Mn2Zr2CGe2 (space group I4/mmm) was studied in MACE-MPA-0 (machine-learned potential), where its elastic stiffness constant C44 equals 64.91 GPa, its ν (Hill average) equals 0.232, its polycrystalline longitudinal sound velocity equals 5.648 km/s, its transverse sound velocity v_t of the polycrystalline aggregate equals 3.337 km/s and its Debye temperature derived from elastic moduli equals 449.7 K.

trigonal InCdTiCl6 (space group P312) was studied in PET-OMat-S (machine-learned potential), where its elastic stiffness constant C44 equals 5.30 GPa, its ν (Hill average) equals 0.353, its polycrystalline longitudinal sound velocity equals 2.808 km/s, its transverse sound velocity v_t of the polycrystalline aggregate equals 1.340 km/s and its Debye temperature derived from elastic moduli equals 144.4 K.